Task: estimate the DFT-PBEsol result for the Ge3Nb4V(101) surface in I4/mcm, No. 140 (11.2 Å film).
Answer: density of states within about 0.2 eV of the Fermi energy 0.657 states/eV per atom

Task: estimate the DFT-PBEsol result for GaOZr6 in R-3, No. 148.
Answer: volume per atom 19 Å³ per atom

Q: What does DFT-r2SCAN give for Rb2TeBr6 (rubidium hexabromotellurate(IV)) in I4/m, No. 87?
A: The ΔEf is -1.3 eV/atom.

Task: estimate the PET-OMat-S (machine-learned potential) result for the CsGaH4(100) surface in Pnma, No. 62 (14.8 Å film) (remark: doubtful: the cells may differ in a second way, such as a distortion that only some of them made, so their differences needn't come from the stated change).
Answer: surface energy σ 0.1 J/m^2

Q: What does BEEF-vdW give for a neutral vacancy on the Ba sublattice (site 2 of 2) in Ba2I6KTl in R3, No. 146 (30-atom cell)?
A: The computed widest DOS gap near the Fermi level EF is 3.011 eV and the computed energy separation between the highest filled and lowest empty states is 0.852 eV.

Q: What does OFR2 give for Pb substituting for Sn in ordered ZnSn0.5Ge0.5As2 in I-4, No. 82 (1 in 5)?
A: The computed energy separation between the highest filled and lowest empty states is 0.124 eV.

Q: What does r²SCAN+D3(BJ)+SOC give for Au4In2SbSn in I4/mmm, No. 139 (remark: doubtful: it includes the strain energy of another functional's geometry)?
A: The ΔEf is -0.1 eV/atom.

Q: What does rVV10 give for P substituting for Se (2-fold site) in PtTeSe4 in C2/m (1 in 24)?
A: The energy of substitution is 0.4 eV.

Q: What does DFT-r2SCAN give for the GaIn8Sn6(0001) surface in R-3, No. 148 (12.7 Å film) (remark: doubtful: it includes the strain energy of another functional's geometry)?
A: The surface energy σ is 0.3 J/m^2.

Task: estimate the DFT-r2SCAN result for the Cr3N(11-20) surface in P6_322, No. 182 (6.9 Å film).
Answer: work function φ 3.7 eV

Q: What does DFT-PBEsol give for the InLa5Se4(100) surface in I4/m, No. 87 (9.7 Å film)?
A: The work function φ is 2.8 eV.

Task: estimate the DFT-HSE06 result for the (101) surface of Mn2Pd3 in I4/mmm (9.0 Å film) (remark: not the ground state).
Answer: magnetic moment 1.9 μ_B/atom